According to DFT (PBEsol), Au<sub>3</sub>AgSn<sub>3</sub> (Cm) (+0.5% biaxial strain in the (100) plane) has a density of states within about 0.2 eV of the Fermi energy of 0.363 states/eV per atom, a total energy per atom referenced to zero strain of 0.280 meV atom⁻¹ and an avg. in-plane stress (+ = tension) of 0.455 GPa. According to DFT (r2SCAN), Ga<sub>6</sub>AlAs<sub>6</sub>Sb (R3m) (+1.5% biaxial strain in the (11-20) plane) has a total energy per atom referenced to zero strain of 4.673 meV atom⁻¹ and an avg. in-plane stress (+ = tension) of 2.157 GPa. At the HSE06+D3 level, CdAs<sub>2</sub>S<sub>4</sub> (R-3m) shows a calculated E<sub>g</sub> of 1.31 eV. According to DFT (r2SCAN), Ag<sub>6</sub>AsPS<sub>6</sub> (R3) has a cell volume per atom of 21.4 Å³/atom. According to WC, KTlO (C2/m) has a CBM effective mass of 0.38 m₀. At the SevenNet-l3i5 (machine-learned potential) level, CrMnRh<sub>4</sub>Al<sub>2</sub> (P4/mmm) shows a formation energy from the elements of -0.67 eV/atom. According to DFT (PBEsol), SrPtTeO<sub>6</sub> (P312) has a hole effective mass (harmonic mean over directions) of 2.858 m₀. According to PET-OMat-S (machine-learned potential), ZrNiSi<sub>3</sub> (Cmmm) has a shear modulus (VRH average) of 91.45 GPa, an aggregate Young's modulus Y (VRH) of 226.8 GPa, a ν (Hill average) of 0.240, a polycrystalline longitudinal elastic wave velocity v<sub>l</sub> of 7.204 km s⁻¹, a polycrystalline transverse sound velocity of 4.214 km s⁻¹ and a θ<sub>D</sub> from the mean sound velocity of 562.8 K.